{"compound": "OSiO* dissociation to SiO* + O* at the (110) surface of molybdenum", "method": "r2SCAN+rVV10//rev-vdW-DF2", "remark": "the same calculation in rev-vdW-DF2 missed its lab check", "Ea from the adsorbed reactant [eV]": 0.20}
{"compound": "aqueous protolytic equilibrium [Ni(C2H8N2)(H2O)4]²⁺ ⇄ [Ni(C2H8N2)(OH)(H2O)3]⁺ + H⁺", "system": "ligand, in any protonation state: ethylenediamine", "method": "PBE0-D3(BJ)/SMD//B3LYP-D4 with 12 explicit outer waters", "remark": "the same calculation in ωB97M-V/SMD missed its lab check; the method's mean absolute error on like measurements is 2.2 log units", "−log₁₀ Ka (T = 25 °C)": 7.0}
{"compound": "gas-phase reaction Zr(NEtMe)4 + HF → ZrF(NEtMe)3 + HNEtMe", "method": "ωB97M(2)//PBE0-D3(BJ)", "remark": "not checked against measurements; the reactants first form a complex; the barrier from the reactants' complex may be much higher", "one-step barrier height in enthalpy at 298 K with respect to the free reactants [kJ/mol]": -46.4}
{"compound": "extra Sn atom in organosilicate glass (SiCOH), CH2 bridge fraction 25%", "system": "net charge +1, mean of per-cell minimum-energy sites", "method": "DFT-r2SCAN", "remark": "this method missed its lab check; the glass is a bond-switching model", "NN distance around Sn [Å]": 2.36}
{"compound": "amorphous SiO2 surface with an OH density of 4.1 nm⁻²", "system": "reaction Ru(cymene)(chd) → Ru(cymene)* + chd (with further changes of bonds; Ru(cymene)(chd) = (1,3-cyclohexadiene)(p-cymene)ruthenium), simulation cell cross-section 1.45 nm²", "method": "rev-vdW-DF2//r2SCAN+rVV10", "remark": "not checked against measurements; one patch of a glass that a learned potential made; the slab has a lower form", "overall energy change from isolated reactants to isolated products (with annealing of the surface) [eV]": 0.91}
{"compound": "bilayer of WSSe (S-W-Se from the bottom) on MoSSe (Se-Mo-S from the bottom) in AbA CaC stacking", "system": "atomic planes listed from the bottom, A/B/C for anions, layers strained to share one in-plane unit cell", "method": "rev-vdW-DF2", "remark": "not checked against measurements", "electrostatic potential difference (vacuum above minus vacuum below) [mV]": 92.7, "in-plane rigid-layer mode frequency [1/cm]": 18.8, "rigid-layer breathing mode frequency [1/cm]": 31.1}
{"compound": "sinoite (disilicon dinitride oxide)", "system": "substitutional boron on the silicon site adjacent to an oxygen-on-nitrogen antisite defect, charge 0, atom: Si with 2 O at 1.62 to 1.64 Å and 2 N at 1.72 Å, 1.6 Å from the defect", "method": "PBEsol ΔSCF on r2SCAN geometries", "remark": "such values missed their lab check; the frozen core may make Si's shifts 10 to 20% too large", "change in silicon 2p binding energy from its perfect-crystal value [eV]": 0.32}
{"compound": "Wulff shape of antipolar orthorhombic (Pbca) Hf0.5Zr0.5O2", "system": "long axis a, with water at a chemical potential of -1.5 eV from a free molecule's energy at 0 K, built from the faces (001), (010), (011), (100), (201), (210), (211)", "method": "r2SCAN+rVV10", "remark": "not checked against measurements", "area share of the (210) faces [%]": 0.0}
{"compound": "the reaction CH3C(C)C(CH)CH3* → CH3C(C)C(C)CH3* + H* on Ru(0001)", "method": "rev-vdW-DF2", "remark": "not checked against measurements", "reaction energy relative to isolated adsorbed species, without coadsorbate interactions [eV]": -0.27}
{"compound": "Pd(111)/w-GaN(0001)/Pd(111) capacitor in short circuit", "system": "8-cation-layer film, fcc Pd electrodes strained to the film's lattice, monodomain, sharp interfaces", "method": "RPBE on r2SCAN+rVV10 geometries", "remark": "the same calculation in r2SCAN+rVV10 missed its lab check; includes any change in the interface's bonding", "ferroelectric modulation of the electron barrier height (polarisation away from minus towards the electrode) [eV]": 0.22}
{"compound": "ferroelectric lithium niobate", "system": "chromium interstitial defect", "method": "DFT-HSE06", "remark": "the guest may have taken a host atom's site; this charge state isn't settled", "closest chromium–oxygen distance, charge state +6 [Å]": 1.66, "closest chromium–oxygen distance, charge state +5 [Å]": 1.65, "closest chromium–oxygen distance, charge state +4 [Å]": 1.80, "closest chromium–oxygen distance, charge state +3 [Å]": 1.98}
{"compound": "IGZO", "space_group": "P2/m, monoclinic", "system": "native gallium interstitial, Ga and Zn ordered in rows, charge +2, spin 1/2, about Cs symmetry, nucleus: Ga with 5 O at 1.86 to 2.03 Å, 4.85 Å from the atom with the most spin", "method": "r2SCAN on HSE06 geometries", "remark": "this charge is never the stable one; the isotropic part lacks core polarization; in a test radical the isotropic part was over 25% off the all-electron value", "⁶⁹Ga isotropic hyperfine coupling [MHz]": 60.3, "anisotropic part (A∥ − a_iso)/2 of the ⁶⁹Ga hyperfine interaction [MHz]": 0.98}